Simulation summary

Task: estimate the r2SCAN result for AlMo$_{3}$V$_{4}$ (Im-3m, #229).
Answer: current spin polarization P (majority minus minority) 0.00 %, lowest intraband plasma frequency over all polarization directions 4.51 eV, maximum plasma frequency over all directions 4.51 eV, bulk resistivity times mean free path, ρ$_{0λ}$ 15.2 10⁻¹⁶ Ω m², ρλ along the best axis 15.2 10⁻¹⁶ Ω m² and resistivity times electron mean free path along the axis where the product is largest 15.2 10⁻¹⁶ Ω m²

Q: What does r2SCAN give for CoZrGe (Pnma, #62)?
A: The current spin polarization P (majority minus minority) is 0.00 %, the lowest intraband plasma frequency over all polarization directions is 2.06 eV, the maximum plasma frequency over all directions is 2.54 eV, the bulk resistivity times mean free path, ρ$_{0λ}$ is 21.7 10⁻¹⁶ Ω m², the ρλ along the best axis is 18.9 10⁻¹⁶ Ω m² and the resistivity times electron mean free path along the axis where the product is largest is 26.3 10⁻¹⁶ Ω m².

Task: estimate the r2SCAN result for HoNiAl4 (Cmcm).
Answer: current spin polarization P (majority minus minority) 0.00 %, lowest intraband plasma frequency over all polarization directions 2.91 eV, maximum plasma frequency over all directions 5.22 eV, bulk resistivity times mean free path, ρ$_{0λ}$ 16.6 10⁻¹⁶ Ω m², ρλ along the best axis 12.2 10⁻¹⁶ Ω m² and resistivity times electron mean free path along the axis where the product is largest 33.6 10⁻¹⁶ Ω m²

Task: estimate the r2SCAN result for L10 manganese aluminum.
Answer: current spin polarization P (majority minus minority) 0.00 %, lowest intraband plasma frequency over all polarization directions 3.32 eV, maximum plasma frequency over all directions 5.44 eV, bulk resistivity times mean free path, ρ$_{0λ}$ 15.2 10⁻¹⁶ Ω m², ρλ along the best axis 9.4 10⁻¹⁶ Ω m² and resistivity times electron mean free path along the axis where the product is largest 22.2 10⁻¹⁶ Ω m²